Simulation summary

MoS2Se6W3 (Pm), +4.5% [010] uniaxial strain
functional: PBE+D3(BJ)
remark: doubtful
m_e*: 0.54 m_e

In2GaAlSb4 (P1)
functional: PET-OMat-S (machine-learned potential)
heat of formation: -0.1 eV atom⁻¹

CdSnSeTe (R3m), on the lattice of PbSnSeTe
functional: GGA-PBE
remark: doubtful: the gap is so narrow that the bands may be crossed or inverted
computed smallest direct gap: 0.162 eV

Cu6NiPt (Fm-3m)
functional: vdW-DF-cx
DOS at the Fermi level: 0.484 states/eV per atom